With r2SCAN with HSE06 band edges, we obtain for Rb2PdF6 (space group Fm-3m) (remark: only lower bounds) a n type limit below conduction band of -0.36 eV.

With HSE06, we obtain for the complex formed by a substitutional P impurity at the C site and a F interstitial defect in 4H-carborundum (space group P63mc) a binding energy (positive if they attract) (P_C(+1) + F_i(-1) → P_C–F_i(0)) of 0.69 eV.

Calculations on a random mixed crystal of NiZnP2O7 (space group C2/m) with r2SCAN+U yield a mean sizes of spin moments in atomic spheres (Ni) of 1.73 μB.

Calculations on P on Si's site in pseudowollastonite (CaSiO3) (space group C2/c) (site 8f at 0.21 0.46 0.12, in the growth that favours it most) with r2SCAN with HSE06 band edges yield a formation energy with Fermi level in mid gap of 0.11 eV.

With HSE06, we obtain for Al on Hf's site next to In on Hf's site in monoclinic HfO2 (space group P21/c) (remark: the host may rearrange around Al_Hf–In_Hf(+1); a lower state of Al_Hf–In_Hf(+1) may be missing; shallow levels aren't counted) a highest stable charge of 1 e.

With r²SCAN, we obtain for the (112) facet of Ba3SrF8 (space group I4/mmm) (F termination above 3 F) an outer atoms move out from slab middle (F) of -0.13 Å.

With r²SCAN, we obtain for the (110) facet of BaPt(PO4)2 (space group C2/m) (O termination above P, O and 2 O) a surface energy of 1.4 J/m².

Calculations on interstitial H in M'-LuTaO4 (space group P2/c) with r2SCAN with HSE06 band edges yield a transition level above valence band (+1/-1) of 4.08 eV and a transition level below conduction band (+1/-1) of 1.67 eV.

With HSE06, we obtain for the (110) facet of melilite Sr2CoSi2O7 (Sr termination above 2 O, from the bulk band edges) an ionization energy of 4.8 eV.

With r2SCAN with HSE06 band edges, we obtain for a Mg-site vacancy in magnesium orthogermanate (space group Fd-3m) (in the growth regime where the defect forms most readily) (remark: further charges may be stable) a formation energy with Fermi level at valence band top (charge -1) of 5.60 eV and a formation energy with Fermi level at valence band top (charge -2) of 8.10 eV.

Calculations on a self-trapped electron in Mg2TaN3 (space group C2/m) with r²SCAN (remark: no self-trapped carrier was found) yield a trapping energy of 0.00 eV.

Calculations on a substitutional Li impurity at the Ca site in minrecordite CaZn(CO3)2 with HSE06 (remark: further charges may be stable) yield a transition level above valence band (0/-1) of 0.61 eV and a transition level below conduction band (0/-1) of 5.57 eV.